According to HSE06 on r²SCAN geometries, an In atom (bonded to 5 O; 3.49 Å from the defect) at interstitial H (charge -1; as a hydroxyl; nearest metals Zn at 2.5 Å, Zn at 2.6 Å, Zn at 2.6 Å, In at 2.7 Å and In at 2.8 Å) in amorphous ternary oxide containing indium and zinc in a mole ratio of 2 to 1 (remark: such values missed their lab check, which had only other elements; a learned potential made the glass; it may ionize in a larger cell; metals trap two of the electrons, and in HSE06 such forms are almost never as stable as charge +1) has a ¹¹⁵In C_Q of -207 MHz. At the PBEsol on r²SCAN geometries level, Nb_i in amorphous Ta4N (relaxed from the largest voids, mean over sites) (remark: the same calculation in r2SCAN missed its lab check; a learned potential made the glass; single hops understate the barrier to diffusion) shows a smallest single-jump activation barrier of 2.35 eV and a solution energy at the transition state of the lowest-barrier hop (bulk Nb reference) of 2.40 eV. According to LAK on r²SCAN geometries, an In atom (bonded to 4 O; to 5 O without the defect; 3.12 Å from the defect) at interstitial H (charge -1; as a hydroxyl; nearest metals Zn at 2.3 Å, In at 2.4 Å, Zn at 2.5 Å, Zn at 2.6 Å and In at 3.1 Å) in amorphous In-Zn oxide (In:Zn = 1:2) (remark: such values missed their lab check, which had only other elements; a learned potential made the glass; it may ionize in a larger cell; metals trap two of the electrons, and in HSE06 such forms are almost never as stable as charge +1; includes a lasting rearrangement of the glass) has a ¹¹⁵In C_Q of 191 MHz. According to HSE06-D3(BJ) on r²SCAN+rVV10 geometries, a bilayer of H-MoSTe (S-Mo-Te from the bottom) midway between AbA BcB and AbA CaC stacking (sites lettered from the bottom, anions in capitals) (remark: not checked against measurements; rough, as the gap is nearly or fully closed) has a ΔV (top vacuum − bottom vacuum) of 2987.7 mV. According to r²SCAN+rVV10, the reaction La-O + CH3OH → La-OCH3 + H-O of one molecule with one La-O bond in amorphous La2Si2O7 network (at one 2.51 Å bond picked as typical, with the attacked La bonded to 7 O, and the leaving O to 1 Si and 2 La at angles of 97° and 136° to the bond) (remark: a learned potential made the glass; other bonds change too; the molecule falls apart with no barrier) has a ZPE correction to ΔE_rxn (relative to the separated gas molecule and glass) of 0.09 eV. According to r2SCAN, non-polar orthorhombic (Pbcn) HfO2 with Mg on 6.25% of the cation sites and Mo on 6.25% of the cation sites (stress-free, one quasi-random Hf28Mg2Mo2O64 cell) (remark: not checked against measurements) has a computed band gap (counting any defect levels) of 2.50 eV. According to rev-vdW-DF2, Ir(CH2CHCH2)(CO)3* dissociation to Ir(CH2CHCH)(CO)3* + H* on NH/Ir(111) with 5.6 NH species/nm² (1.61 nm² cell) (remark: the layer has a lower arrangement that the search missed; the barrier may be far too high, as the path may not begin at the reactant's lowest pose; the layer rearranges into a higher form than its reference, and a lower one may exist; the search may have missed a lower arrangement of the layer) has a transition-state C–H bond length for the bond being broken of 1.50 angstrom, a magnitude of the imaginary vibrational wavenumber at the saddle point, slab kept rigid of 729 1/cm, a transition-state net Bader charge of the adsorbate of -0.76 e and a ΔZPE‡ (forward) of -0.17 eV. According to HSE06, the Hf_Al-Zr_Al complex in α-Al2O3 [R-3c] (charge +1, spin 1/2, about C3 symmetry) has a total spin population on the Al atoms of 0.02 electrons, a total spin population on the Hf atoms of 0.25 electrons, a total spin population on the O atoms of 0.29 electrons and a total spin population on the Zr atoms of 0.44 electrons. At the DD-RSH-CAM + a hydrogenic model with r²SCAN's band mass level, a Na_Ge center in Ge4Se3S [P-1] (an ordered alloy, on the 2i site with 1 S + 2 Se neighbours at a mean 2.53 Å) (remark: this method missed its lab check) shows an acceptor ionization energy (0/−) of 0.04 eV and a (0/−) charge transition level below the CBM of 1.37 eV. According to CCSD(T) with measured sublimation enthalpies, the reaction Rh(hfac)(CO)2(g) + 1/2 CH3OH(g) → Rh(s) + 1/2 Hhfac(g) + CF3CHO(g) + 1/4 C2H4(g) + 5/2 CO(g) (Hhfac: hexafluoroacetylacetone (enol), hfac: hexafluoroacetylacetonate) has a reaction enthalpy at 298 K of 1.37 eV. At the PBE0-D3(BJ)/SMD//B3LYP-D4 level, the aqueous hydrolysis of the silicon model compound Si(OH)3-SiH2F at the Si-Si bond (3 further explicit waters, in pure water, associative path) (remark: this method missed its lab check) shows a free energy of activation ΔG_act (25 °C, max. rise from reactants or any prior minimum) of 96.7 kJ/mol and a log10 of the per-bond transition state theory rate in s⁻¹ at 25 °C in pure H2O of -4.1. At the PBEsol on r²SCAN geometries level, vacancy-mediated tin diffusion in RhAl [Pm-3m] (on Al's site, paired with a vacancy of Al) (remark: not checked against measurements; activation energies built on it missed their lab check) shows a barrier to long-range 3D migration of 2.26 eV and a highest saddle-point energy for solute jumps, relative to the most stable solute–vacancy pair of 2.26 eV.